DFT results

* BiLaO4 in I41/a: DFT-HSE06 average volume per atom 15 Å³ per atom